With r2SCAN+rVV10, we obtain for Na₂CeCu₂Te₄ (C2/m, #12) a total DOS at the Fermi energy calculated with SOC of 0.48 per eV per atom.